First-principles data

Q: What does r2SCAN give for Sc3HfIrPt3BiSb3 (R3m, #160)?
A: The elastic shear modulus is 60 GPa and the tensile modulus is 156 GPa.

In experiments on BaO (Fm-3m), the shear modulus is 36.7 GPa.
Task: estimate the r2SCAN result for BaO (R-3).
Answer: elastic shear modulus 6 GPa and tensile modulus 18 GPa

Q: What does r2SCAN give for CaAlIO6 (P312)?
A: The elastic shear modulus is 64 GPa and the tensile modulus is 161 GPa.

Task: estimate the r2SCAN+rVV10 result for NaTlBr4 (P21/c, #14).
Answer: elastic shear modulus 6 GPa and tensile modulus 15 GPa

Task: estimate the r2SCAN result for TiNb2Al (F-43m, #216).
Answer: elastic shear modulus 42.6 GPa and tensile modulus 117 GPa

Q: What does r2SCAN give for Ti2Nb3Fe10Sn5 (Imm2)?
A: The elastic shear modulus is 55 GPa and the tensile modulus is 146 GPa.

Q: What does r2SCAN give for Hf5C4O (C2/m, #12)?
A: The elastic shear modulus is 184 GPa and the tensile modulus is 440 GPa.

Q: What does r2SCAN+U give for trivanadium heptaoxide (C2/c, #15)?
A: The elastic shear modulus is 50 GPa and the tensile modulus is 125 GPa.